DFT results

r2SCAN+D3(BJ) run on VGe₂Sb [#156], P = 6 GPa finished: calculated Eg = 0.00 eV
GFN1-xTB (tight binding) run on Si5GeN8 [Cc], +4.5% shear strain between [001] and [010] finished: calculated Eg = 3.98 eV
HSE06@PBE run on WO₃ [#63], +0.8% biaxial strain parallel to (010) finished: calculated Eg = 2.86 eV; vs experimental value: unstrained WO3 (P21/c): band gap 2.6 eV
HSE06@PBE run on Al₈P₂As₃Sb₃ [#156], +2.4% [0001] uniaxial strain finished: calculated Eg = 0.91 eV